Calculated properties

Calculations on a CrSnO₄(100) slab [I4̄m2] (3.8 Å thick layer) with DFT-PBEsol yield a magnetization M of 0.33 μB per atom.
With BEEF-vdW, we obtain for a SrNiCu₂Ga₄(101̄0) slab [R3̄m] (4.7 Å thick layer) (remark: doubtful) a DOS within ~0.2 eV of E_F of 0.404 states/eV per atom.
Calculations on a sheet of Sn4SSe7 [Cm] (1 layer) with rVV10 yield a ΔH_f of -0.22 eV/atom.
With DFT-r2SCAN, we obtain for InGaAs₂ [P4/mmm] a polycrystalline transverse sound velocity of 2.360 km s⁻¹ and a Debye temperature from elastic constants of 283.8 K.
Calculations on a neutral V_{As} center (site 1 of 3) in In₆PAs₅ [R3] (calculated in a cell of 24 atoms) with DFT-r2SCAN yield a mean outward displacement of first-shell atoms from the defect site of -0.219 angstrom and a maximum change in position of a host atom of 0.749 angstrom.
With optPBE-vdW, we obtain for a neutral In vacancy in V3InC2 [P63/mmc] (48-atom cell) a DOS within ~0.4 eV of E_F of 0.669 states/eV per atom.
With DFT-PBEsol, we obtain for Sc₂SiGeO₇ [Imma] a lowest photon energy hν with α ≥ 10 μm⁻¹ of 4.651 eV, a spectral reflectance at 589 nm of 14.63 %, a real refractive index (589 nm) of 2.239, an imaginary part of the refractive index at 589 nm of 0.000, a real refractive index (193 nm) of 2.408 and an imaginary part of the refractive index at 193 nm of 1.218.
With DFT-r2SCAN, we obtain for a neutral V_{Si} center (next to 5 Pt, 2 Si and 1 Ti) in TiPt₃Si₃Ge [Pm] (calculated in a cell of 32 atoms) a DOS within ~0.4 eV of E_F of 0.406 states/eV per atom.
With GAM, we obtain for ScFeO3 [Pnma] (remark: doubtful: it includes the strain energy of another functional's geometry) a ΔH_f of -1.96 eV/atom.
Calculations on a two-dimensional (2D) nanosheet of TaMoSe₄ [Pm] (3L) with optB86b-vdW yield a work function φ of 5.67 eV.
With SG4, we obtain for Ta₃W₃Mo [Cm] a DOS within ~0.4 eV of E_F of 0.644 states/eV per atom.
With PBEsol+DMFT, we obtain for LiFeSi2O6 [C2/c] (remark: not the ground state) a largest local d moment surviving at long times in the paramagnet of 4.728 Bohr magnetons and a largest instantaneous d-shell moment m_inst of 4.753 Bohr magnetons.
With HSE12s, we obtain for Hf₃Nb₃CoSb₂ [P6̄2m] a DOS within ~0.4 eV of E_F of 0.312 states/eV per atom.
With PBEsol+DMFT, we obtain for a slab model of the (0001) surface of cobalt (thickness ≈ 10 Å, Rh substituted for the outermost Co) a computed E_gap of 0.00 eV.
Calculations on an Ir_{Sn} center in calcium orthostannate [Pbam] (on 1 of 4 sublattice sites) with DFT (LDA) yield a net magnetic moment of the simulation cell (spin only) of 0.998 Bohr magnetons and a maximum local spin moment of 0.628 Bohr magnetons.
With DFT-HSE06, we obtain for Sr₃MnNi₂O₉ [P3̄m1] a DOS within ~0.4 eV of E_F of 0.290 states/eV per atom, a spin polarisation of the electronic states near the Fermi level of 88.60 % and a maximum local spin moment of 2.940 Bohr magnetons.